Simulation summary

Compound  Space group  Case  Functional  Remark  Result
Mg2SrN2  P4mm, #99  -1.5% strain along the [100] axis, no transverse cell relaxation  TPSS  -  harmonic average of the effective mass of holes over crystal directions 1.179 m0
CdCs2Se2O6  R-3m, #166  biaxially strained by +1.5% in the (10-10) plane  DFT-LDA  doubtful  harmonic average of the effective mass of holes over crystal directions 1.972 m0
ordered Sn0.125Ge0.875Se  Cm, #8  biaxially strained by +1.6% in the (001) plane  rVV10  -  harmonic average of the effective mass of holes over crystal directions 0.509 m0; E_strain 3.217 meV per atom; avg. in-plane stress (+ = tension) 1.214 GPa
Al2GaBN4  Pm, #6  -  DFT (PBEsol)  -  harmonic average of the effective mass of holes over crystal directions 0.764 m0
LiK2Sb  Cmcm, #63  -  DFT (PBE)  -  harmonic average of the effective mass of holes over crystal directions 1.528 m0; Hill-averaged shear modulus G_H 8.33 GPa; Hill Young's modulus E_H 20.99 GPa; ν_VRH 0.260; polycrystalline longitudinal sound velocity 3.284 km s⁻¹
AlY2ScO6  Cm, #8  -  DFT (PBE)  doubtful  harmonic average of the effective mass of holes over crystal directions 1.429 m0
defect chalcopyrite HgGa2S4  I-4  -1% uniaxial strain along [001]  PBE+D3(BJ)  -  harmonic average of the effective mass of holes over crystal directions 0.400 m0
NaLiS2  P3m1  +0.5% biaxial strain in the (0001) plane  TASK  -  harmonic average of the effective mass of holes over crystal directions 1.301 m0
ordered Sn0.5Si0.5O2  P21, #4  +1.8% shear deformation between [100] and [010]  RPBE  doubtful  harmonic average of the effective mass of holes over crystal directions 4.553 m0
rhombohedral CsGeCl3  R3m, #160  -  DFT (PBE)  -  harmonic average of the effective mass of holes over crystal directions 0.284 m0
BiNa6SbO8  P2, #3  biaxially strained by -1.5% in the (100) plane  DFT (PBEsol)  doubtful  harmonic average of the effective mass of holes over crystal directions 4.342 m0
Na2CoGaO4  P-3m1  -  DFT (PBE)  -  harmonic average of the effective mass of holes over crystal directions 7.045 m0
Si2GeN4  P21/m, #11  [010] axis strained uniaxially by +1%  GFN1-xTB (tight binding)  -  harmonic average of the effective mass of holes over crystal directions 2.046 m0; E_strain 1.046 meV per atom; σ (uniaxial, tension positive) 2.940 GPa
pre-perovskite TiPbO3  I4/m, #87  [110] axis strained uniaxially by +2%  DFT (PBE)  -  harmonic average of the effective mass of holes over crystal directions 1.204 m0; E_strain 1.027 meV per atom; σ (uniaxial, tension positive) 1.284 GPa
ordered GaP0.5As0.5  P-4m2, #115  with the lattice vectors of Al2PAs  WC  -  harmonic average of the effective mass of holes over crystal directions 0.127 m0
SnLu2SrO6  R32, #155  -  PW91  doubtful  harmonic average of the effective mass of holes over crystal directions 0.767 m0
InSc4BN6  P3m1, #156  -  r2SCAN meta-GGA  -  harmonic average of the effective mass of holes over crystal directions 0.642 m0
Hf3SSe5  R3, #146  biaxially strained by -1% in the (0001) plane  rev-vdW-DF2  doubtful: the gap is so narrow that the bands may be inverted  harmonic average of the effective mass of holes over crystal directions 0.252 m0
Ca2Br3Cl  Pm  +1.2% uniaxial strain along [001]  r2SCAN meta-GGA  doubtful  harmonic average of the effective mass of holes over crystal directions 1.693 m0
SnCs2Br3I3  Fmm2, #42  +3% shear deformation between [001] and [010]  MS2  doubtful  harmonic average of the effective mass of holes over crystal directions 0.742 m0
CsKSnCl6  F-43m  -2.4% uniaxial strain along [001]  WC  doubtful  harmonic average of the effective mass of holes over crystal directions 1.818 m0
Pb3HfSn2O9  Cmmm  -  DFT (PBE)  doubtful  harmonic average of the effective mass of holes over crystal directions 1.671 m0
ordered W0.5Mo0.5Se0.5S0.5Te  P3m1, #156  [11-20] axis strained uniaxially by -0.8%  DFT-LDA  -  harmonic average of the effective mass of holes over crystal directions 1.140 m0
corundum-type Rh2O3  -  -  r2SCAN+D3(BJ)  -  harmonic average of the effective mass of holes over crystal directions 2.480 m0